Simulation summary

AM05 gives In2SnSTe2 [P3m1] (on the lattice of In2GeSTe2) a density of states within about 0.2 eV of the Fermi level of 0.500 states/eV per atom.
HSE06 gives W₂NiAl₃ [R3̄m, No. 166] a density of states within about 0.2 eV of the Fermi level of 0.296 states/eV per atom, a shear modulus (Hill average) of 144.9 GPa, a Young's modulus (Hill average) of 353.9 GPa, an elastic constant C11 of 385.7 GPa, an elastic constant C12 of 108.2 GPa and an elastic constant C13 of 107.6 GPa.
HSE06 gives Pt₃Pd₃Ge₂Si [P6̄, No. 174] a density of states within about 0.2 eV of the Fermi level of 0.155 states/eV per atom.
MS-B86bl gives 2H-NbS2 [P63/mmc] (+1% uniaxial strain along [11-20]) a density of states within about 0.2 eV of the Fermi level of 0.898 states/eV per atom.
HSE06 gives Mo2AlC [R-3m] (on the lattice of Ti2AlC) a density of states within about 0.2 eV of the Fermi level of 0.913 states/eV per atom and a mean Fermi velocity of 3.504 10⁵ m/s.
r2SCAN gives Pd2AgZn [Fm-3m] (at 8 GPa) a density of states within about 0.2 eV of the Fermi level of 0.169 states/eV per atom and a mean Fermi velocity of 10.32 10⁵ m/s.
PBEsol predicts that IrRhAgGa [F4̄3m, No. 216] has a density of states within about 0.2 eV of the Fermi level of 1.011 states/eV per atom, a mean Fermi velocity of 3.547 10⁵ m/s, a shear modulus (Hill average) of 51.77 GPa, a Young's modulus (Hill average) of 143.9 GPa, an elastic constant C11 of 250.4 GPa and an elastic constant C12 of 201.4 GPa.
HSE06 predicts that CaTiIr₂Ge [I4̄m2, No. 119] has a density of states within about 0.2 eV of the Fermi level of 0.436 states/eV per atom.